First-principles data

r2SCAN+rVV10 predicts that a rhombohedral lithium lead oxide LiPb₃O₆(0001) slab [R3] has a surface energy of 0.2 J/m^2. r²SCAN predicts that an orthorhombic molybdenum beryllium boride Mo₂BeB(010) slab [Amm2] has a surface energy of 3.8 J/m^2. r²SCAN predicts that an orthorhombic GeO₈Si₃(233) slab [Immm] has a surface energy of 1.5 J/m^2. r²SCAN predicts that the (001) surface of Ag2CdGeTe4 [I-42m] has a surface energy of 0.2 J/m^2. r²SCAN predicts that the (102) surface of LiCu2TaSe4 [P-42m] has a surface energy of 0.4 J/m^2. r²SCAN gives a rhombohedral Cs-Na-Au compound Cs₈NaAu₆(3-1-21) slab [R-3] (remark: perhaps lowered by a distortion) a surface energy of 0.1 J/m^2. r²SCAN predicts that the (211) surface of Mn3Si [Pm-3n] has a surface energy of 1.3 J/m^2. r²SCAN predicts that an orthorhombic Ca-Bi compound Ca₃Bi₄(112) slab [Cmcm] has a surface energy of 0.4 J/m^2. r2SCAN+rVV10 gives a trigonal bismuth indium telluride BiIn₃Te₂(01-11) slab [P-3m1] a surface energy of 0.5 J/m^2. r²SCAN gives a rhombohedral Hf-Zr-Ta-W compound HfZrTaW₃(10-11) slab [R3m] a surface energy of 3.0 J/m^2. r²SCAN predicts that the (103) surface of Y2CoRu3Si4 [P-4m2] (no spin) has a surface energy of 1.8 J/m^2. r²SCAN gives the (20-1) surface of BaMg11Au [C2/m] a surface energy of 0.8 J/m^2. r2SCAN+D4 predicts that the (10-14) surface of Bi4Te2S [R-3m] (remark: perhaps lowered by a distortion) has a surface energy of 0.5 J/m^2. r²SCAN predicts that an orthorhombic barium cadmium oxide BaCdO₂(101) slab [Pnma] has a surface energy of 0.8 J/m^2. r²SCAN gives a monoclinic Fe-Co-Ga compound Fe₈Co₂Ga(111) slab [C2/m] a surface energy of 2.5 J/m^2. r²SCAN predicts that the (102) surface of BaPd2InSn [P4/nmm] has a surface energy of 0.8 J/m^2. r2SCAN+rVV10 gives a cubic lithium zirconium sulfide LiZr₂S₄(310) slab [Fd-3m] a surface energy of 0.8 J/m^2. r²SCAN predicts that an orthorhombic Ca-Pt-Sn compound Ca₂Pt₃Sn₅(021) slab [Cmc2₁] has a surface energy of 0.8 J/m^2. GGA-PBEsol gives a tetragonal Ti-Cd compound TiCd(001) slab [P4/nmm] a surface energy of 1.0 J/m^2. r²SCAN predicts that a rhombohedral Po₂RbSc(10-11) slab [R-3m] has a surface energy of 0.3 J/m^2. r2SCAN+rVV10 gives a monoclinic strontium tungsten oxide Sr₇W₄O₁₉(001) slab [C2/m] a surface energy of 0.9 J/m^2. r2SCAN+rVV10 predicts that the (101) surface of SiS [Pnma] has a surface energy of 0.1 J/m^2. r²SCAN gives an orthorhombic Y-Pt compound Y₃Pt(031) slab [Pnma] a surface energy of 1.1 J/m^2. r2SCAN+rVV10 predicts that a tetragonal indium lead selenide In₂PbSe(111) slab [I-42d] has a surface energy of 0.4 J/m^2.